| compound | space group | functional | remark | ΔE_f [eV per atom] |
|---|---|---|---|---|
| Pt3S5O | R3, rhombohedral | r2SCAN+D3(BJ) | - | -0.50 |
| AgCu3Cs4Po4 | I-42m, tetragonal | SCAN+rVV10 | doubtful: it includes the strain energy of another functional's geometry | -0.41 |
| AuCuRb2O4 | Amm2, orthorhombic | HSE | - | -0.82 |
| In4ZnP4Se | R3m, rhombohedral | WC | doubtful: it includes the strain energy of another functional's geometry | -0.27 |
| CaNbP2 | R-3m | MS0 | doubtful: it includes the strain energy of another functional's geometry | -0.92 |
| C3Si4Ge7 | R3m, rhombohedral | DFT-LDA | - | 0.49 |
| ordered In0.8Ga0.2As | R3m, rhombohedral | revTPSS | doubtful: it includes the strain energy of another functional's geometry | -0.18 |
| TaPt6Si4 | P-6m2 | r²SCAN | - | -0.56 |
| PNbO4 | Cmcm | SevenNet-l3i5 (machine-learned potential) | doubtful: it relaxed to a cell whose proportions differ from the given one's by over 8% | -2.03 |
| AgTlSe2O8 | C2/m | GGA-PBEsol | - | -0.60 |
| SnAu4Sc | F-43m, cubic | r2SCAN+SOC | - | -0.26 |
| CaHe2HfF6 | Fm-3m, cubic | GGA-PBEsol | - | -3.08 |